{"compound": "Y6Pt2Se3S", "space_group": "C2/m", "method": "DFT-r2SCAN", "absorptive part of the interband relative permittivity at 0.5 eV": 42, "absorptive part of the interband relative permittivity at 0.75 eV": 29, "absorptive part of the interband relative permittivity at 1 eV": 18, "absorptive part of the interband relative permittivity at 1.25 eV": 11, "absorptive part of the interband relative permittivity at 1.5 eV": 5.2, "absorptive part of the interband relative permittivity at 2 eV": 3.9}
{"compound": "tetragonal Ag₂In", "space_group": "I4/mmm", "method": "DFT-r2SCAN", "absorptive part of the interband relative permittivity at 3 eV": 9.7, "absorptive part of the interband relative permittivity at 5 eV": 2.6}
{"compound": "tetragonal Sr₂InBi₄", "space_group": "I4/mmm", "method": "r2SCAN+rVV10", "absorptive part of the interband relative permittivity at 0.5 eV": 73, "absorptive part of the interband relative permittivity at 0.75 eV": 35, "absorptive part of the interband relative permittivity at 1 eV": 27, "absorptive part of the interband relative permittivity at 1.25 eV": 24, "absorptive part of the interband relative permittivity at 1.5 eV": 16, "absorptive part of the interband relative permittivity at 2 eV": 11}
{"compound": "MgPd15Bi4", "space_group": "P4/mmm", "method": "DFT-r2SCAN", "absorptive part of the interband relative permittivity at 3 eV": 12, "absorptive part of the interband relative permittivity at 5 eV": 6.9}
{"compound": "orthorhombic Sc₂SnP", "space_group": "Cmcm", "method": "DFT-r2SCAN", "absorptive part of the interband relative permittivity at 3 eV": 14, "absorptive part of the interband relative permittivity at 5 eV": 9.1}
{"compound": "monoclinic Sr₂In₃Bi₂", "space_group": "C2/m", "method": "r2SCAN+rVV10", "absorptive part of the interband relative permittivity at 3 eV": 16, "absorptive part of the interband relative permittivity at 5 eV": 4.6}
{"compound": "hexagonal Sc₂S", "space_group": "P6₃/mmc", "method": "DFT-r2SCAN", "absorptive part of the interband relative permittivity at 3 eV": 5.7, "absorptive part of the interband relative permittivity at 5 eV": 7.3}
{"compound": "cubic Sr₂AgIn", "space_group": "Fm3̄m", "method": "DFT-r2SCAN", "absorptive part of the interband relative permittivity at 3 eV": 6.4, "absorptive part of the interband relative permittivity at 5 eV": 5.2}